MS-PBEl gives MgCdSc$_4$O$_2$ in R$\bar{3}$m (m/n superlattice, m = 1, n = 1) a calculated E$_g$ of 0.0 eV.

DFT-r2SCAN gives D022 NbPd$_3$ a density of states N(E) averaged over approximately E$_F$ ± 0.4 eV of 0.476 states/eV per atom.

PET-OMat-S (machine-learned potential) gives NbW3 in Immm an average volume per atom of 17 Å³ per atom.

DFT-PBEsol gives K$_2$BiSbS$_2$Te$_2$ in Pm (m/n superlattice, m = 3, n = 3) an average volume per atom of 30 Å³ per atom.

DFT-r2SCAN gives Bi-I a density of states N(E) averaged over approximately E$_F$ ± 0.4 eV of 0.154 states/eV per atom.

DFT-r2SCAN predicts that WAs in Pnma has a calculated E$_g$ of 0.0 eV.

mBEEF gives CoAuCuIn in P4$_2$/mmc (remark: not the ground state; doubtful: it includes the strain energy of another functional's geometry) a formation energy per atom of 0.1 eV atom⁻¹.

PET-OMAD-S (machine-learned potential) gives TaW$_3$ in Immm an average volume per atom of 16 Å³ per atom.

DFT-r2SCAN predicts that Zr$_4$In$_2$AlGa in Cmmm (m/n superlattice, m = 2, n = 2) has a crystal density of 6.996 g/cc, a mean nearest-neighbour distance of 3.055 Å, an a-axis length of 6.171 Å, a unit-cell edge length b of 8.605 Å, a c-axis lattice parameter of 12.36 Å and an Al–neighbour distance averaged over the 12 closest atoms of 3.071 Å.

DFT-r2SCAN gives Sc$_2$VPO$_8$ in I$\bar{4}$m2 (m/n superlattice, m = 1, n = 1) an average volume per atom of 11 Å³ per atom.

PET-MAD-S 1.6+D3(BJ) (machine-learned potential) predicts that PNBr$_2$ in Cmc2$_1$ has a highest zone-center phonon frequency of the computed cell of 1219 cm⁻¹.

SevenNet-l3i5 (machine-learned potential) gives ScNiGa in Imma an elastic-constant Debye temperature T$_D$ of 368.7 K.